Computed values

## amorphous SiO2 with 1.4 free OH per nm², etch step (*O)SiF3 + H2O(g) → *OH + SiF3(OH)(g) (H2O breaking the last Si-O back bond; once the site has reacted with 2 HF), at the Si that starts bonded to F at 1.56, F at 1.57, F at 1.58 and O at 1.59 Å, whose 1.59 Å bond breaks, 1.45 nm² cell
transition-state theory on HSE06-D3(BJ)//r2SCAN+rVV10 with a ωB97M-V cluster correction results
remark: r2SCAN+rVV10 missed its lab check on barriers; a higher saddle may lie on the way; one patch of a glass that a learned potential made; one site of one small amorphous model; the surface is metastable, as it has a lower form
log10 of the reaction rate per free site in s⁻¹ from the gas phase at 1 Torr and 25 °C: -8.0
log10 of the reaction rate per free site in s⁻¹ from the gas phase at 1 Torr and 250 °C: -4.0
log10 of the reaction rate per free site in s⁻¹ from the gas phase at 1 Torr and 600 °C: -1.8
log10 of the elementary-step rate constant in s⁻¹ from the adsorbed state at T = 25 °C: -5.8
log10 of the elementary-step rate constant in s⁻¹ from the adsorbed state at T = 250 °C: 1.7
log10 of the elementary-step rate constant in s⁻¹ from the adsorbed state at T = 600 °C: 5.6

## otherwise hydrogen-terminated Ge(001) 2x1 surface, reaction GeH3SiH3(g) → GeH3* + SiH3* (dissociative adsorption) at the two atoms of one dimer (bare Ge and bare Ge), surface cell area 2.56 nm²
transition-state theory on rev-vdW-DF2//r2SCAN+rVV10 results
remark: r2SCAN+rVV10 missed its lab check on barriers
log10 of the reaction rate per free site in s⁻¹ from the gas at 1 Torr and 300 °C: 0.0
log10 of the reaction rate per free site in s⁻¹ from the gas at 1 Torr and 400 °C: 0.2
log10 of the reaction rate per free site in s⁻¹ from the gas at 1 Torr and 500 °C: 0.3
log10 k_ads→TS (k in s⁻¹) at 300 °C: 7.3
log10 k_ads→TS (k in s⁻¹) at 400 °C: 8.1
log10 k_ads→TS (k in s⁻¹) at 500 °C: 8.6